First-principles data

GGA-PBEsol run on Ge2SeSO6 (space group Pm) finished: mean distance between the germanium site and the 9 closest atoms = 2.792 Å
GGA-PBEsol run on HfTiGe2 (space group P2_1/m) finished: mean distance between the germanium site and the 9 closest atoms = 2.701 Å